DFT results

| crystal | symmetry | method | result |
|---|---|---|---|
| monoclinic AgBi2NbO6 | P2_1/c, No. 14 | r²SCAN + spin-orbit coupling | spin-orbit-induced spin splitting in the valence band 0.00 meV; spin-splitting coefficient αVB 0.00 eV Å; conduction-electron spin splitting 0.00 meV; conduction-band spin-splitting constant α 0.00 eV Å |
| monoclinic rubidium orthosilicate | C2/c, No. 15 | r²SCAN + spin-orbit coupling | spin-orbit-induced spin splitting in the valence band 0.00 meV; spin-splitting coefficient αVB 0.00 eV Å; conduction-electron spin splitting 0.00 meV; conduction-band spin-splitting constant α 0.00 eV Å |
| monoclinic GePbS4Tl2 | P2_1/c, No. 14 | r²SCAN + spin-orbit coupling | spin-orbit-induced spin splitting in the valence band 0.00 meV; spin-splitting coefficient αVB 0.00 eV Å; conduction-electron spin splitting 0.00 meV; conduction-band spin-splitting constant α 0.00 eV Å |
| trigonal GaLaO8P2 | P-3, No. 147 | r²SCAN + spin-orbit coupling | spin-orbit-induced spin splitting in the valence band 0.00 meV; spin-splitting coefficient αVB 0.00 eV Å; conduction-electron spin splitting 0.00 meV; conduction-band spin-splitting constant α 0.00 eV Å |
| rhombohedral Ge3LiSbTe5 | R3m, No. 160 | r²SCAN + spin-orbit coupling | spin-orbit-induced spin splitting in the valence band 140 meV; conduction-electron spin splitting 5 meV; conduction-band spin-splitting constant α 0.32 eV Å |
| triclinic C15H15FN2O2 | P-1, No. 2 | r²SCAN + spin-orbit coupling | spin-orbit-induced spin splitting in the valence band 0.00 meV; spin-splitting coefficient αVB 0.00 eV Å; conduction-electron spin splitting 0.00 meV; conduction-band spin-splitting constant α 0.00 eV Å |
| trigonal AsBr6CdCs | P312, No. 149 | r²SCAN + spin-orbit coupling | spin-orbit-induced spin splitting in the valence band 61 meV; conduction-electron spin splitting 130 meV |
| orthorhombic Ag2CdS2Se2Si | Fmm2, No. 42 | r²SCAN + spin-orbit coupling | spin-orbit-induced spin splitting in the valence band 0.00 meV; spin-splitting coefficient αVB 0.06 eV Å; conduction-electron spin splitting 0.00 meV; conduction-band spin-splitting constant α 0.18 eV Å |
| monoclinic BrF4Li | C2/c, No. 15 | r²SCAN + spin-orbit coupling | spin-orbit-induced spin splitting in the valence band 0.00 meV; spin-splitting coefficient αVB 0.00 eV Å; conduction-electron spin splitting 0.00 meV; conduction-band spin-splitting constant α 0.00 eV Å |
| rhombohedral InKO8Se2 | R-3, No. 148 | r²SCAN + spin-orbit coupling | spin-orbit-induced spin splitting in the valence band 0.00 meV; spin-splitting coefficient αVB 0.00 eV Å; conduction-electron spin splitting 0.00 meV; conduction-band spin-splitting constant α 0.00 eV Å |
| orthorhombic F2SSi | Pnna, No. 52 | r²SCAN + spin-orbit coupling | spin-orbit-induced spin splitting in the valence band 0.00 meV; spin-splitting coefficient αVB 0.00 eV Å; conduction-electron spin splitting 0.00 meV; conduction-band spin-splitting constant α 0.00 eV Å |
| monoclinic Cs3GaP2 | P2_1/c, No. 14 | r²SCAN + spin-orbit coupling | spin-orbit-induced spin splitting in the valence band 0.00 meV; spin-splitting coefficient αVB 0.00 eV Å; conduction-electron spin splitting 0.00 meV; conduction-band spin-splitting constant α 0.00 eV Å |
| KAcPdO3 | C2/m | r²SCAN + spin-orbit coupling | spin-orbit-induced spin splitting in the valence band 0.00 meV; spin-splitting coefficient αVB 0.00 eV Å; conduction-electron spin splitting 0.00 meV; conduction-band spin-splitting constant α 0.00 eV Å |
| orthorhombic Ba3In2P4 | Pnnm, No. 58 | r²SCAN + spin-orbit coupling | spin-orbit-induced spin splitting in the valence band 0.00 meV; spin-splitting coefficient αVB 0.00 eV Å; conduction-electron spin splitting 0.00 meV; conduction-band spin-splitting constant α 0.00 eV Å |
| tetragonal lithium yttrium borohydride | P-42m, No. 111 | r²SCAN + spin-orbit coupling | spin-orbit-induced spin splitting in the valence band 0.00 meV; conduction-electron spin splitting 32 meV |
| SnReO4Cl | Pmn21 | r²SCAN + spin-orbit coupling | spin-orbit-induced spin splitting in the valence band 4 meV; conduction-electron spin splitting 46 meV; conduction-band spin-splitting constant α 0.15 eV Å |
| orthorhombic IPoRa | Immm, No. 71 | r²SCAN + spin-orbit coupling | spin-orbit-induced spin splitting in the valence band 0.00 meV; spin-splitting coefficient αVB 0.00 eV Å; conduction-electron spin splitting 0.00 meV; conduction-band spin-splitting constant α 0.00 eV Å |
| orthorhombic Ba3CrN4 | Pnma, No. 62 | r²SCAN + spin-orbit coupling | spin-orbit-induced spin splitting in the valence band 0.00 meV; spin-splitting coefficient αVB 0.00 eV Å; conduction-electron spin splitting 0.00 meV; conduction-band spin-splitting constant α 0.00 eV Å |
| tetragonal silver sulfide | P4/nmm, No. 129 | r²SCAN + spin-orbit coupling | spin-orbit-induced spin splitting in the valence band 0.00 meV; spin-splitting coefficient αVB 0.00 eV Å; conduction-electron spin splitting 0.00 meV; conduction-band spin-splitting constant α 0.00 eV Å |
| C11H14BrNO3 | P21 | r²SCAN + spin-orbit coupling | spin-orbit-induced spin splitting in the valence band 12 meV; conduction-electron spin splitting 5 meV |
| uzonite (tetraarsenic pentasulfide) | - | r²SCAN + spin-orbit coupling | spin-orbit-induced spin splitting in the valence band 0.00 meV; spin-splitting coefficient αVB 0.00 eV Å; conduction-electron spin splitting 0.00 meV; conduction-band spin-splitting constant α 0.00 eV Å |
| C15H12Cl2N2 | P-1 | r²SCAN + spin-orbit coupling | spin-orbit-induced spin splitting in the valence band 0.00 meV; spin-splitting coefficient αVB 0.00 eV Å; conduction-electron spin splitting 0.00 meV; conduction-band spin-splitting constant α 0.00 eV Å |
| monoclinic C2H4O | P2_1/c, No. 14 | r²SCAN + spin-orbit coupling | spin-orbit-induced spin splitting in the valence band 0.00 meV; spin-splitting coefficient αVB 0.00 eV Å; conduction-electron spin splitting 0.00 meV; conduction-band spin-splitting constant α 0.00 eV Å |
| rhombohedral MgO6Rb2Te2 | R-3m, No. 166 | r²SCAN + spin-orbit coupling | spin-orbit-induced spin splitting in the valence band 0.00 meV; spin-splitting coefficient αVB 0.00 eV Å; conduction-electron spin splitting 0.00 meV; conduction-band spin-splitting constant α 0.00 eV Å |